| Crystal | Space group | Case | Theory | Remark | Result |
|---|---|---|---|---|---|
| ordered In0.5Ga0.5Se | C2/m | two-dimensional structure, 1 monolayer | HSE06+D3 | - | E_vac − E_CBM 3.82 eV |
| SbGaSe2Te | - | two-dimensional structure | GGA-PBEsol | - | theoretical width of the largest electronic gap close to E_F 0.569 eV; theoretical energy gap between occupied and unoccupied states 0.569 eV |
| FePd2Cu | I4/mmm | - | DFT-LDA | doubtful: it includes the strain energy of another functional's geometry | enthalpy of formation -0.04 eV per atom |
| CsNa2H2F | Immm | (010) surface plane, film 4.6 angstroms in thickness | GGA-PBEsol | - | E_vac − E_VBM 4.18 eV |
| KLi6IrO6 | R-3m | neutral v(O) defect, 28-atom simulation cell, with respect to the elemental phases | DFT-LDA | - | formation energy 4.88 eV |
| Ru6Pt | R-3m | (10-11) surface plane, film 9.3 angstroms in thickness | HSE12s | - | theoretical energy band gap 0.00 eV |
| Ba4Zn3Ge | Pmm2 | neutral Zn(Ge) defect, 32 atoms per supercell | GGA-PBEsol | - | D(E) averaged from about 0.4 eV below to about 0.4 eV above E_F 0.836 states/eV per atom |
| LaYSbBi | R3m | Se(Sb) defect, 1 out of 7 | DFT-LDA | - | D(E) averaged from about 0.4 eV below to about 0.4 eV above E_F 0.193 states/eV per atom |